DFT results

Crystal & Symmetry & System & Functional & Remark & Maximum stable charge state, q_max [e] & Lowest value of q among the stable charge states [e] \\
\hline
YAG (Al5O12Y3) & Ia-3d, cubic & Si_i & DD-RSH-CAM & a further charge may be stable; a lower state may be missing; this method missed its lab check & 4 & 0.00 \\